First-principles data

Formula & Case & Theory & Remark & Result \\
\hline
hydrogen-passivated (2×1) reconstruction of the silicon (001) surface, outside the reaction site & reaction SiH4(g) → SiH3* + H* (dissociative adsorption) at the two atoms of one dimer (bare Si and bare Si), periodic surface cell, 2.36 nm² & rev-vdW-DF2//r2SCAN+rVV10 & not checked against measurements & adsorption energy before reaction (negative if bound) -0.29 eV; reaction energy (from the separated reactants to the product) -2.15 eV \\
α-cristobalite SiO2(101) with 4.9 single silanols per nm² & etch step (*O)SiF3 + PF5(g) → *OPF4 + SiF4(g) (PF5 breaking the last Si-O back bond; once the site has reacted with 2 HF), 1.63 nm² cell & rev-vdW-DF2//r2SCAN+rVV10 & not checked against measurements & adsorption energy before reaction (negative if bound) -0.27 eV; reaction energy (from the separated reactants to the separated products) -0.19 eV; reaction energy (from the separated reactants to the adsorbed products, before desorption) -0.37 eV; desorption energy of the gaseous product 0.19 eV \\